Simulation summary

| compound | symmetry | functional | directional harmonic mean hole mass ⟨1/mh*⟩⁻¹ [mₑ] |
|---|---|---|---|
| Sr6SSe3Te2 | C2/m, #12 | vdW-DF-C09 | 0.412 |